Task: estimate the LDA result for the (100) surface of CoNiSi2 (space group Pmn21) (6.3 Å film) (remark: doubtful: it includes the strain energy of another functional's geometry).
Answer: surface energy σ 2.6 J/m2